transition-state theory on r²SCAN+rVV10 (no better than guessing on published processes) gives the initial uptake of HfCl4 with no inhibitor on bare Cu(111) versus β-Si3N4(0001) with 6.0 Cl and 6.0 NH per nm² (partial pressure of the precursor: 10 Pa) (remark: this method missed its lab check on sticking probabilities; first steps on ideal surfaces, not a film's selectivity; the limits are for a further step that takes 1 s or no time; this approach missed its lab check on selectivity; uptake on chlorinated Si3N4 may be too low) a lower limit of log10 of the uptake rate on Cu(111) over that on chlorinated Si3N4 (150 °C) of 41.4, a lower limit of log10 of the uptake rate on Cu(111) over that on chlorinated Si3N4 (250 °C) of 31.2, a lower limit of log10 of the uptake rate on Cu(111) over that on chlorinated Si3N4 (350 °C) of 24.3, a upper limit of log10 of the uptake rate on Cu(111) over that on chlorinated Si3N4 (150 °C) of 44.4, a upper limit of log10 of the uptake rate on Cu(111) over that on chlorinated Si3N4 (250 °C) of 36.7 and a upper limit of log10 of the uptake rate on Cu(111) over that on chlorinated Si3N4 (350 °C) of 31.5.